Simulation summary

Calculations on (ethylcyclopentadienyl)(pyrrolyl)ruthenium adsorbed on a full inhibitor layer of aniline (bound by aniline → C6H6N* + ½ H2; 4.5 per nm²), less one molecule per cell, on clean (100) surface of TiN (simulation cell cross-section 1.78 nm²) with rev-vdW-DF2//r2SCAN+rVV10 (remark: not checked against measurements) yield a molecular adsorption energy (negative if bound) of -0.53 eV.